Computed values

CsNiWCl<sub>6</sub> (space group Pmma) by r2SCAN+U+rVV10 -> cell volume per atom 28.9 Å³/atom
NaLiMo<sub>2</sub>S<sub>4</sub> (space group P-1) by HSE06 -> theoretical smallest direct gap 1.47 eV